Relaxed structures from a DFT study of La on Zr's site next to N on O's site in ZrSiO4 (I41/amd)

They can include metastable forms, forms that only their symmetry keeps from distorting, and reference structures, such as a clean host or a free molecule. Many lattices were held, and may come from another functional. Learned potentials proposed many of the starting structures, and made any amorphous part.

A supercell with the defect (1 La, 1 N, 119 O, 30 Si and 29 Zr atoms, charge +1, net moment 1 μB), relaxed in HSE06:
180
Lattice="-9.9342 3.3114 -8.982 3.3114 9.9342 8.982 9.9342 -3.3114 -8.982" pbc="T T T"
O 0.045 0.643 -16.839
Si 0.008 1.785 -15.709
O -1.209 1.694 -14.634
O 1.222 1.718 -14.622
Zr -3.296 1.643 -14.219
O 3.374 -0.415 -13.711
O -0.023 3.779 -13.151
Zr 0.006 1.672 -12.717
O -2.083 1.644 -12.319
O -4.524 1.706 -12.296
O 2.105 1.666 -12.305
O 2.073 4.956 -11.672
Zr 6.641 -1.667 -11.211
Si 3.321 1.649 -11.226
Si -3.289 1.664 -11.238
Zr -0.015 4.977 -11.234
O 0.021 0.448 -10.794
O 0.012 2.881 -10.812
O -6.736 2.794 -10.731
O 3.376 7 -10.312
O 3.336 0.419 -10.167
O -3.246 2.875 -10.156
O 3.3 2.859 -10.147
Zr 3.28 4.94 -9.774
Si 0.033 1.667 -9.73
Si 6.624 1.656 -9.738
Zr -3.309 4.953 -9.718
O 5.388 4.839 -9.447
O 5.412 -1.668 -9.299
O 7.843 -1.654 -9.314
O -5.412 4.934 -9.304
O -1.22 4.971 -9.309
O 1.211 4.963 -9.321
O -5.285 1.761 -8.693
O -1.181 1.665 -8.649
O 1.241 1.654 -8.645
O 5.42 1.694 -8.643
O 1.053 8.276 -8.605
Si 6.632 -1.657 -8.229
Zr 3.318 1.618 -8.233
Zr -3.221 1.666 -8.233
Si -6.632 4.988 -8.237
Si 0 4.967 -8.235
La 3.312 8.3 -8.226
O 3.376 5.995 -7.873
O 3.337 -0.461 -7.829
O 3.334 3.618 -7.755
O -3.3 3.736 -7.808
O -3.333 6.164 -7.808
O 6.638 -0.422 -7.165
O 0.014 3.746 -7.162
O -6.683 3.755 -7.159
O -6.624 6.189 -7.154
O 6.601 3.999 -7.1
O -0.007 6.174 -7.146
Zr 6.621 1.633 -6.745
Zr 0.039 1.661 -6.724
Si 3.341 4.866 -6.726
Si -3.318 4.953 -6.731
Zr -0.021 8.274 -6.724
O 2.113 1.598 -6.295
O 4.556 1.609 -6.293
O -4.502 1.653 -6.29
O -2.067 1.655 -6.311
O 8.682 1.731 -6.304
O -4.56 8.253 -6.334
O -2.112 8.253 -6.341
O 2.044 8.286 -6.158
O 4.624 8.326 -6.136
O -4.546 4.935 -5.665
O -2.102 4.945 -5.657
O 2.117 4.937 -5.652
O 8.655 5.043 -5.666
O 4.557 4.978 -5.635
Si -3.331 8.25 -5.281
Si -3.27 1.648 -5.223
Si 3.332 1.628 -5.221
Si 9.912 1.691 -5.24
Zr -6.63 5.034 -5.208
Zr 0.003 4.967 -5.25
Si 3.319 8.293 -5.167
Zr 6.608 4.885 -5.089
O 0.005 0.444 -4.815
O 6.638 0.428 -4.832
O 6.598 2.845 -4.808
O 0.015 2.876 -4.836
O 6.673 7.048 -4.835
O -6.659 7.08 -4.847
O -0.023 7.05 -4.819
O -0.044 9.502 -4.807
O 3.34 2.859 -4.16
O 9.909 2.903 -4.159
O -3.314 7.03 -4.204
O -3.328 9.468 -4.218
O 3.32 0.421 -4.123
O -3.307 2.863 -4.15
O 3.325 7.06 -4.108
O 3.32 9.516 -4.098
Zr -3.305 4.935 -3.751
Si -6.647 8.298 -3.768
Si 6.612 1.616 -3.73
Si 0.009 1.669 -3.746
Zr 3.285 4.969 -3.733
Zr 9.951 4.976 -3.732
Si 6.644 8.244 -3.703
Si 0.001 8.271 -3.749
O 5.396 4.946 -3.291
O 7.822 4.931 -3.282
O -5.398 5.001 -3.324
O -1.22 4.961 -3.334
O 1.21 4.975 -3.329
O 5.396 1.611 -2.655
O -1.215 1.696 -2.677
O 1.234 1.708 -2.681
O 7.83 1.659 -2.662
O -5.407 8.242 -2.735
O 5.417 8.243 -2.655
O -1.214 8.25 -2.676
O 1.218 8.285 -2.669
O 7.859 8.225 -2.639
Zr -3.314 8.211 -2.355
Si -0.009 4.981 -2.253
Zr 3.3 1.647 -2.233
Si 6.603 4.946 -2.2
Zr 3.313 8.285 -2.228
O -3.282 6.159 -1.861
O -3.138 10.292 -1.947
O -3.321 3.737 -1.81
O 3.298 3.741 -1.829
O 9.911 3.751 -1.83
O 3.292 6.179 -1.82
O 9.909 6.176 -1.83
O 6.575 3.72 -1.151
O -0.016 3.777 -1.167
O -0.003 6.206 -1.182
O 6.586 6.174 -1.155
O 0.008 10.379 -1.181
Si -3.064 11.451 -0.854
Zr 0.001 1.696 -0.765
Si 3.288 4.961 -0.752
Zr 0.012 8.291 -0.769
Si 9.837 4.961 -0.748
Zr 6.631 8.259 -0.737
O -2.091 8.291 -0.366
O 2.097 1.69 -0.34
O 2.089 8.296 -0.33
O 4.529 8.286 -0.327
O -2.112 5.029 0.342
O 2.074 4.977 0.328
O 4.497 4.959 0.328
O 8.602 4.959 0.295
N -4.092 10.893 0.534
Si -3.36 8.243 0.593
Zr -0.009 5.028 0.744
Si 3.309 8.292 0.744
Zr 6.578 4.947 0.756
O -0.022 3.021 1.212
O 6.617 7.044 1.164
O -0.038 7.107 1.161
O -0.033 9.528 1.164
O -3.623 9.839 1.269
O 3.299 7.073 1.814
O 9.934 7.075 1.845
O 3.305 9.505 1.824
Zr 3.28 4.986 2.228
Si -0.044 8.315 2.247
Si 6.632 8.261 2.231
Zr -3.24 11.752 2.441
O 1.195 5.023 2.667
O 1.178 8.293 3.314
O 5.409 8.279 3.293
O 7.843 8.274 3.318
Zr 3.299 8.288 3.713
O 3.287 6.196 4.134
O 0.026 10.369 4.832
Zr 6.62 8.253 5.177
O 2.096 8.281 5.613
O 4.548 8.257 5.576
Si 3.34 8.283 6.664
O 3.363 9.565 7.651
